the Co-Pt-Ni-Al compound Co$_{2}$PtNiAl$_{2}$ [P4mm] was studied in MACE-MPA-0 (machine-learned potential), where its shear modulus (Hill average) equals 77.53 GPa, its Young's modulus (Hill average) equals 204.4 GPa, its elastic constant C11 equals 240.4 GPa, its elastic constant C12 equals 140.5 GPa, its elastic constant C13 equals 173.1 GPa and its elastic constant C33 equals 241.4 GPa.